First-principles data

hybrid DFT (HSE06) predicts that germanium disulphide (I-4) has a magnetic moment per atom of 0.00 μB/atom.
r²SCAN+rVV10 gives Pd12Ag6Hg14Cd15S10 (P-4m2) a magnetic moment per atom of 0.00 μB/atom.
r²SCAN+rVV10 gives Zn2ZrS4 (P3m1) a magnetic moment per atom of 0.00 μB/atom.
r²SCAN+rVV10 predicts that Cu2CoSe3 (P-3) has a magnetic moment per atom of 0.00 μB/atom.